When a neutral La interstitial in La2Se3 (space group P21/m) (30-atom cell, Se-rich) is calculated with r2SCAN+D3(BJ), the ΔEf is 4.95 eV. When a neutral silver-on-lanthanum antisite (AgLa) (14-fold site) in AgLa6Mg5 (space group Cmmm) (36-atom simulation cell, with respect to the elemental phases) is calculated with r2SCAN+SOC (remark: doubtful: it includes the strain energy of another functional's geometry), the ΔEf is 1.08 eV. When a neutral phosphorus-on-arsenic antisite (PAs) in Al5P4As (space group Cm) (50-atom simulation cell, with respect to the elemental phases) is calculated with r2SCAN+D4 (remark: doubtful: it includes the strain energy of another functional's geometry), the ΔEf is -0.24 eV. We ran r2SCAN+rVV10 on a neutral tellurium-on-zirconium antisite (TeZr) in PdZrTe4 (space group P-3m1) (24-atom simulation cell, with respect to the elemental phases) and found that its ΔEf is 3.93 eV. When a neutral vacancy on the yttrium sublattice (VY) in ZrY4N5 (space group I4/m) (30-atom simulation cell, with respect to the elemental phases) is calculated with r²SCAN, the ΔEf is 4.71 eV. We ran GGA-PBEsol on a neutral O vacancy (site 1 of 4) in SnSi3O8 (space group C2) (24-atom cell, from the pure elements) and found that its ΔEf is 5.07 eV. When a neutral vacancy on the iridium sublattice (VIr) in In2PdIrMg4 (space group P-6m2) (32-atom simulation cell, with respect to the elemental phases) is calculated with r2SCAN+SOC (remark: doubtful: it includes the strain energy of another functional's geometry), the ΔEf is 1.80 eV. We ran PET-OMAD-S (machine-learned potential) on a neutral titanium-on-hafnium antisite (TiHf) (site 1 of 2) in TiZrHf4N6 (space group P3) (36-atom simulation cell, with respect to the elemental phases) and found that its ΔEf is 0.23 eV. When a neutral vacancy on the molybdenum sublattice (VMo) (site 2 of 2) in Mo2CaSrO8 (space group I-4m2) (36-atom simulation cell, with respect to the elemental phases) is calculated with LDA (remark: doubtful: it includes the strain energy of another functional's geometry), the ΔEf is 16.57 eV. We ran r²SCAN on a neutral cadmium-on-sulfur antisite (CdS) (next to 1 Be) in Cd3BeS2Te2 (space group R3m) (32-atom simulation cell, with respect to the elemental phases) and found that its ΔEf is 4.44 eV. We ran SevenNet-0 (machine-learned potential) on a neutral native fluorine interstitial (F_i) in RePbF6 (space group R-3) (32-atom simulation cell, with respect to the elemental phases) and found that its ΔEf is -2.94 eV. We ran SevenNet-0 (machine-learned potential) on a neutral H interstitial in VSi2 (space group I4/mmm) (27-atom cell, V-rich) and found that its ΔEf is 0.96 eV. We ran LDA on a neutral tin-on-germanium antisite (SnGe) in Sn3GeSi2 (space group I-4m2) (30-atom simulation cell, with respect to the elemental phases) (remark: doubtful: it includes the strain energy of another functional's geometry) and found that its ΔEf is -0.11 eV. When a neutral vacancy on the tantalum sublattice (VTa) in AgPt9Ta2 (space group P4/mmm) (24-atom simulation cell, with respect to the elemental phases) is calculated with MACE-MPA-0 (machine-learned potential), the ΔEf is 3.11 eV. We ran optPBE-vdW on a neutral Co-on-Ni antisite in TaCo2Ni (space group P4/mmm) (32-atom cell, from the pure elements) (remark: doubtful: it includes the strain energy of another functional's geometry) and found that its ΔEf is 0.12 eV. When a neutral germanium-on-rhodium antisite (GeRh) (5-fold site) in Rh5Ge7 (space group I4mm) (36-atom simulation cell, Ge-rich chemical potentials) is calculated with GGA-PBEsol, the ΔEf is 1.69 eV. We ran r2SCAN+rVV10 on a neutral native oxygen interstitial (O_i) in MnBaS2O8 (space group P321) (36-atom simulation cell, with respect to the elemental phases) (remark: doubtful: it includes the strain energy of another functional's geometry) and found that its ΔEf is 2.01 eV. When a neutral vacancy on the sulfur sublattice (VS) (site 2 of 2) in CrMn2GeS6 (space group R3) (30-atom simulation cell, with respect to the elemental phases) is calculated with MS-B86bl (remark: doubtful: it includes the strain energy of another functional's geometry), the ΔEf is 0.56 eV. We ran MACE-MPA-0 (machine-learned potential) on neutral interstitial oxygen (O_i) in AlCu5Ag6 (space group Amm2) (36-atom simulation cell, with respect to the elemental phases) and found that its ΔEf is -2.32 eV. We ran r2SCAN+rVV10 on a neutral F interstitial in W3SnS7Se (space group P3m1) (36-atom cell, from the pure elements) and found that its ΔEf is 0.88 eV. We ran PET-OMat-S (machine-learned potential) on a neutral P vacancy (site 3 of 4) in TaNbP2 (space group C2) (36-atom cell, from the pure elements) and found that its ΔEf is 4.07 eV. We ran GGA-PBEsol on a neutral native zinc interstitial (Zn_i) in Zn5CdTe6 (space group P3m1) (36-atom simulation cell, with respect to the elemental phases) and found that its ΔEf is 1.71 eV. When a neutral vacancy on the vanadium sublattice (v_V) in VZrHfS6 (space group R3) (36-atom simulation cell, with respect to the elemental phases) is calculated with rVV10, the ΔEf is 4.75 eV. We ran r²SCAN on neutral interstitial hydrogen (H_i) in CuCsF3 (space group I4/mcm) (30-atom simulation cell, with respect to the elemental phases) and found that its ΔEf is 0.03 eV.